Calculated properties

## Si(100)(2×1) with 0.5 ML NH2 and 0.5 ML H paired on each dimer, with NH2 confined to one side of the row, Cl atom (bonded to Ta; one of 5 alike) of intact adsorbed TaCl5, at a coverage of 0.85/nm²
r2SCAN on r2SCAN+rVV10 geometries results
net Bader charge of the chlorine atom in the ground state: -0.55 e
spread of the Cl 2p3/2 initial-state shifts across like atoms (highest minus lowest): 0.31 eV

## hydroxylated monoclinic HfO2(-111), with 2.3 terminal OH and 2.3 bridging OH per nm², Cl atom (in Cl3HMoO; bonded to Mo, and to Hf of the surface; one of 2 alike) of the adsorbed product of the step O-MoCl4* + H2O → O-MoCl3(OH)* + HCl (earlier: MoCl5 binds at O-H and loses Cl as HCl), coverage 0.76 per nm²
r2SCAN on r2SCAN+rVV10 geometries results
remark: the product may have lower forms
net Bader charge of the chlorine atom in the ground state: -0.66 e
Bader charge of Cl with the core hole (hole charge included): 0.01 e
adsorbate's uptake of Bader electrons in response to core ionisation (overstates the charge transfer): 0.20
spread of the Cl 2p3/2 initial-state shifts across like atoms (highest minus lowest): 0.20 eV

## clean Ir(111), Cl atom (bonded to Si) of intact adsorbed SiMe2Cl2, at a coverage of 0.98/nm²
r2SCAN on r2SCAN+rVV10 geometries results
remark: at best metastable, as a reacted form is lower
net Bader charge of the chlorine atom in the ground state: -0.76 e

## α-cristobalite SiO2(101) slab with single (Q3) silanols at a coverage of 4.9 nm⁻², Cl atom (in Cl3V; bonded to V; accepting an H bond from O; one of 2 alike) of the adsorbed product of the step O-H* + VCl4 → O-VCl3* + HCl, at a coverage of 0.61/nm²
r2SCAN on r2SCAN+rVV10 geometries results
remark: the product may have lower forms
net Bader charge of the chlorine atom in the ground state: -0.53 e
Bader charge of Cl with the core hole (hole charge included): 0.09 e
adsorbate's uptake of Bader electrons in response to core ionisation (overstates the charge transfer): 0.20